Computed values

| Compound | Symmetry | Case | measured | Theory | Remark | Result |
|---|---|---|---|---|---|---|
| Pt2AgAuGa4 | Pm | +2% biaxial strain in the (010) plane | - | DFT-r2SCAN | - | theoretical band gap E_g 0.0 eV |
| Ta₄RhNi intermetallic | I422, No. 97 | constrained to the Ta₄RhSn lattice | - | DFT-HSE06 | - | theoretical band gap E_g 0.0 eV |
| NaCaP (sodium calcium phosphide) | F4̄3m, No. 216 | - | - | DFT-r2SCAN | - | E_onset (α = 10 μm⁻¹) 2.566 eV; reflectivity at 589 nm 22.80 %; n(589 nm) 2.828; imaginary part of the refractive index at 589 nm 0.002; n(193 nm) 1.093; imaginary part of the refractive index at 193 nm 1.680 |
| MoNiAg₂Al₆ intermetallic | Amm2, No. 38 | - | - | vdW-DF-cx | - | theoretical band gap E_g 0.0 eV |
| C49 zirconium disilicide | - | - | Young's modulus = 234.8 GPa (orthorhombic), Poisson's ratio = 0.22, Debye temperature = 678 K | PET-MAD-S 1.6 (machine-learned potential) | - | VRH shear modulus G 92.47 GPa; isotropic Young's modulus in the Voigt–Reuss–Hill (VRH) scheme 220.7 GPa; isotropic Poisson ratio (VRH) 0.193; polycrystalline P-wave velocity 7.065 km/s; polycrystalline transverse sound velocity 4.356 km/s; θ_D^el 559.3 K |
| Au₅Pt intermetallic | P6̄2m, No. 189 | - | - | r²SCAN-L | - | density of electronic states g(E) within roughly 0.2 eV on either side of the Fermi level 0.328 states/eV per atom |
| CdHf₂Mo intermetallic | P4/mmm, No. 123 | - | - | LAK | - | atomic volume 21 Å^3/atom |
| Ge₃SSe₂Te₃ | P3m1, No. 156 | - | - | LAK | doubtful: it includes the strain energy of another functional's geometry | E_form 0.1 eV per atom |